Simulation summary

Crystal	Space group	Theory	Result
Mg$_{2}$Ga$_{6}$Ge	Immm, #71	DFT-r2SCAN	unscreened Drude plasma energy 8.31 eV; lowest of the three principal unscreened plasma energies 8.11 eV; lowest plasmon energy ħω_pl 13.89 eV; localized surface plasmon resonance quality factor −ε$_{1}$/ε$_{2}$ at 633 nm 1.5; fraction of incident sunlight absorbed by an opaque specimen 14 %; visible transmittance T$_{vis}$ at a film thickness of 10 nm 9 %
BaHg$_{2}$(BO$_{3}$)$_{2}$	P$\bar{1}$, #2	DFT-r2SCAN	conduction-band density-of-states effective mass 0.79 mₑ; electron effective density of states (Nc) at 300 K 1.8e+19 per cm³; energy of the next conduction band above the lowest one 2.69 eV; hole effective mass 2.8 mₑ; density-of-states mass m$_{d}$* for holes 5.5 mₑ; valence band effective density of states N$_{v}$ at 300 K 3.2e+20 per cm³
La2Ag3Al	Fmmm	DFT-r2SCAN	3p orbital population per Al atom (occupied states) 2.3; DOS-weighted average of E − E$_{F}$ over occupied Al 3p states -1.78 eV
SrP$_{2}$S$_{6}$	C2/c, #15	r2SCAN+rVV10 shifted to the HSE06 gap	static refractive index n(0) 2.31; clamped-ion dielectric permittivity ε(∞) 5.33; refractive index n (λ = 589 nm) 2.43; birefringence Δn at long wavelengths 0.043; birefringence (λ = 589 nm) 0.057; constringence 14
In$_{4}$BiTe$_{2}$	I4$_{1}$/amd, #141	r2SCAN+rVV10	modulus of the bismuth nuclear quadrupole coupling e²Qq/h 309 MHz; position of the highest-frequency peak in the bismuth NQR spectrum 51.5 MHz; electric field gradient (EFG) V$_{zz}$ at tellurium nuclei 19.0 ×10²¹ V/m²; EFG asymmetry parameter η at the Te site 0.24
ScGeSbO$_{6}$	P4$_{2}$nm, #102	DFT-r2SCAN	E$_{form}$ -2.27 eV per atom
ZrBe$_{5}$	P6/mmm, #191	DFT-r2SCAN	E$_{form}$ -0.26 eV per atom
SrLa$_{2}$Se$_{4}$	I$\bar{4}$2d, #122	r2SCAN+rVV10 shifted to the HSE06 gap	static refractive index n(0) 2.69; clamped-ion dielectric permittivity ε(∞) 7.23; refractive index n (λ = 589 nm) 2.93; birefringence Δn at long wavelengths 0.006; birefringence (λ = 589 nm) 0.003; absorption threshold for vertical transitions at α = 1 μm⁻¹ 2.85 eV